Task: estimate the r2SCAN result for an O vacancy with added 2 H near the interface of amorphous Al2O3 on β-Ga2O3(-201) (z = 1.1 Å into amorphous Al$_{2}$O$_{3}$, with z = 0 at interface 1) (remark: one site in one model; shallow levels aren't counted; the passivant doesn't stay bonded at the defect; a nearby site is lower; a lower state of another sort isn't counted; includes a wider rearrangement of the stack; its depth differs with its charge).
Answer: stable charge with the Fermi level at the VBM of β-Ga2O3 4 e and stable charge with the Fermi level at the CBM of β-Ga2O3 2 e

Q: What does HSE06 give for a near-interfacial V_O center in the SiO$_{2}$ (amorphous)/β-Ga$_{2}$O$_{3}$(-201) stack (1.4 Å from interface 1 in a-SiO$_{2}$, coordinated by 2 Si) (remark: one site in one model; shallow levels aren't counted)?
A: The stable charge with the Fermi level at the VBM of β-Ga2O3 is 2 e and the stable charge with the Fermi level at the CBM of β-Ga2O3 is 0.00 e.